{"formula": "LuCo2Ge2", "sg": "I4/mmm", "case": "(100) surface, 3.9 Å film", "xc": "HISS", "calculated energy gap [eV]": 0.0}
{"formula": "Pd6La2P", "sg": "R-3m, rhombohedral", "xc": "DFT (r2SCAN)", "a-axis length [Å]": 5.819, "unit-cell edge length c [Å]": 17.07, "crystallographic density Dx [g/cc]": 9.424, "average nearest-neighbour interatomic distance [Å]": 2.544, "shortest interatomic distance [Å]": 2.423}
{"formula": "CuCoHf2Ge2", "sg": "P3m1, trigonal", "xc": "DFT (PBEsol)", "atomic volume [A^3/atom]": 15}
{"formula": "Sc4ZrNi5", "sg": "P4/mmm", "case": "(110) surface, 8.8 Å film", "xc": "hybrid DFT (HSE06)", "work function [eV]": 3.5}
{"formula": "SnGeTe3", "sg": "P-31m, trigonal", "xc": "DFT (r2SCAN)", "density of electronic states g(E) within roughly 0.4 eV on either side of the Fermi level [states/eV per atom]": 0.321}
{"formula": "Zr5HfN6", "sg": "P-6m2, hexagonal", "case": "neutral N vacancy (site 1 of 3), 48-atom host supercell", "xc": "DFT (PBEsol)", "density of electronic states g(E) within roughly 0.4 eV on either side of the Fermi level [states/eV per atom]": 0.283}
{"formula": "CrGeO4", "sg": "I4_1md, tetragonal", "case": "(100) surface, d_slab = 9.3 Å", "xc": "DFT (r2SCAN)", "average nearest-neighbour interatomic distance [Å]": 1.820, "vertical distance between the film's topmost and bottommost nuclei [Å]": 8.650, "shortest interatomic distance [Å]": 1.677}
{"formula": "PdCo4Ti5", "sg": "P4/mmm, tetragonal", "case": "Ru incorporated on the Co sublattice (13-fold site), 1 of 16 replaced", "xc": "DFT (PBEsol)", "density of electronic states g(E) within roughly 0.4 eV on either side of the Fermi level [states/eV per atom]": 1.116, "spin polarization P close to the Fermi level [%]": 12.63, "largest on-site spin moment [μ_B]": 0.859}
{"formula": "wolframite-type magnesium tungsten oxide", "sg": "P2/c, monoclinic", "case": "Ag incorporated on the W sublattice, 1 of 4 replaced", "xc": "DFT (PBEsol)", "net magnetic moment of the simulation cell (spin only) [μ_B]": 1, "largest on-site spin moment [μ_B]": 0.349}
{"formula": "Au3In2Sn", "sg": "P21/m", "case": "(010) surface, 3.8 Å film", "xc": "MS-B86bl", "remark": "doubtful", "density of electronic states g(E) within roughly 0.2 eV on either side of the Fermi level [states/eV per atom]": 0.491}
{"formula": "Hg2MgSe3", "sg": "Imm2, orthorhombic", "case": "(100) surface, d_slab = 10.8 Å", "xc": "DFT (PBEsol)", "E_vac − E_VBM [eV]": 5.6}
{"formula": "VTiO4", "sg": "Pmma, orthorhombic", "case": "(001) surface, d_slab = 9.4 Å", "xc": "PBEsol+DMFT", "maximum PM-phase persistent d-shell moment [μ_B]": 0.909, "largest unscreened (instantaneous) d-shell local moment [μ_B]": 1.555, "QP mass enhancement": 4.135}
{"formula": "BaSrCdAs2", "sg": "Cmc21", "xc": "TM", "direction-averaged hole mass mh (harmonic mean) [m₀]": 0.277}
{"formula": "CrSn2", "sg": "Fddd", "xc": "AM05", "remark": "not the ground state", "calculated energy gap [eV]": 0.0}
{"formula": "InMgLiO3", "sg": "Imm2, orthorhombic", "xc": "SCAN", "electron band mass [m₀]": 0.33}
{"formula": "Ti6InBi", "sg": "Amm2", "case": "neutral Ti vacancy (site 3 of 4), 32-atom cell", "xc": "DFT (PBEsol)", "density of electronic states g(E) within roughly 0.4 eV on either side of the Fermi level [states/eV per atom]": 1.281}